Computed values

O-precovered Mo(110) (θ = 0.5 ML, threefold hollows, 2×1 structure), reaction SiMe3(NMe2) → C5H14NSi* + H* (by C-H scission, on the surface's metal atoms; SiMe3(NMe2) = (dimethylamino)trimethylsilane), 1.12 nm² of surface per supercell by r2SCAN+rVV10 (remark: not checked against measurements) -> E(adsorbed products) − E(separated reactants), with the surface annealed -0.57 eV
Ru(0001) (clean surface), reaction C6H6 → C6H5* + H* (by C-H scission), 1.01 nm² of surface per supercell by rev-vdW-DF2//r2SCAN+rVV10 (remark: not checked against measurements) -> energy of the adsorbed products relative to the separated reactants -2.05 eV